{"formula": "orthorhombic RuZr₃O (010) surface", "sg": "Cmcm, orthorhombic", "case": "a half-occupied layer of O termination above Zr", "xc": "DFT (r2SCAN)", "outward displacement of the outermost O atoms relative to the slab centre [Å]": -0.24}
{"formula": "MgO", "case": "Ni migration by the interstitial mechanism, rock-salt, charge +2, unpaired electrons: 2", "xc": "CCSD(T) embedded in RPA+", "remark": "this method missed its lab check", "3D migration barrier [eV]": 0.35}
{"formula": "AlN", "sg": "Fm-3m", "case": "Tm on Al's site", "xc": "r2SCAN with HSE06 band edges", "remark": "4f levels left out", "trap level E_t − E_v (0/1-) [eV]": 5.83, "trap depth E_c − E_t (0/1-) [eV]": 0.23}
{"formula": "tetragonal Ta₃B₂", "sg": "P4/mbm, tetragonal", "case": "dilute solid solution of silicon", "xc": "DFT (r2SCAN)", "remark": "it replaces B", "dissolution energy at saturation [eV]": 0.97, "volume change ΔV [Å³ per solute atom]": 8.0}
{"formula": "rhombohedral Zn₄TeSe₃", "sg": "R3m, rhombohedral", "case": "selenium-on-zinc antisite defect (Se_Zn), at (0, 0, 0.49), Wyckoff 3a", "xc": "r2SCAN+rVV10 with HSE06 band edges", "remark": "further charges may be stable", "trap level E_t − E_v (0/1-) [eV]": 0.90, "trap depth E_c − E_t (0/1-) [eV]": 0.61, "trap level E_t − E_v (1-/2-) [eV]": 1.12, "trap depth E_c − E_t (1-/2-) [eV]": 0.40}
{"formula": "bixbyite Sc₂O₃", "case": "scandium diffusion via vacancies, q = -3", "xc": "RPA+ on r2SCAN's orbitals", "remark": "not checked against measurements", "energy barrier of the second-shortest elementary jump (3.26 Å) [eV]": 2.84}
{"formula": "tetragonal BeCd₃Te₄", "sg": "I4̄2m, tetragonal", "case": "cadmium interstitial (Cdᵢ), at the allowed chemical potentials that minimize its formation energy", "xc": "r2SCAN+rVV10 with HSE06 band edges", "remark": "further charges may be stable", "formation energy in the +2 charge state with the Fermi level at the valence band maximum [eV]": 0.02, "formation energy in the +1 charge state with the Fermi level at the valence band maximum [eV]": 1.04, "formation energy in the 0 charge state with the Fermi level at the valence band maximum [eV]": 2.30}
{"formula": "BiNiTeO6", "sg": "P-31c", "case": "(0001) surface, ending in half a plane of Bi over 3 O", "xc": "DFT (r2SCAN)", "μ_loc (topmost Ni atoms) [Bohr magnetons]": 0.88}
{"formula": "monoclinic HfO₂", "sg": "P2₁/c, monoclinic", "case": "defect pair of an interstitial nitrogen atom and titanium substituting for hafnium (Nᵢ–Ti_Hf)", "xc": "hybrid DFT (HSE06)", "remark": "Ti_Hf–N_i(-3) can rearrange into a lower defect; Ti_Hf–N_i can rearrange into a lower defect", "trap level E_t − E_v (1-/3-) [eV]": 3.59, "trap depth E_c − E_t (1-/3-) [eV]": 2.09}
{"formula": "tetragonal Sn₂PtRuNb₂ (101) surface", "sg": "I4̄2d, tetragonal", "case": "Pt termination above NbSn and Ru, from the bulk band edges", "xc": "hybrid DFT (HSE06)", "electron affinity [eV]": 3.79}
{"formula": "cubic BN", "sg": "F4̄3m, cubic", "case": "defect pair of silicon substituting for boron and oxygen substituting for nitrogen (Si_B–O_N)", "xc": "hybrid DFT (HSE06)", "pair binding energy (positive = bound) for O_N (q = +1) + Si_B (q = +1) -> (O_N–Si_B) (q = +2) [eV]": -0.93, "pair binding energy (positive = bound) for O_N (q = -1) + Si_B (q = +1) -> (O_N–Si_B) (q = 0) [eV]": 2.02}
{"formula": "MgHgO2", "sg": "R-3m", "case": "La on Hg's site", "xc": "r2SCAN with HSE06 band edges", "remark": "further charges may be stable", "number of singly occupied orbitals in the +2 charge state": 1, "number of singly occupied orbitals in the +1 charge state": 0.00, "number of singly occupied orbitals in the 0 charge state": 1}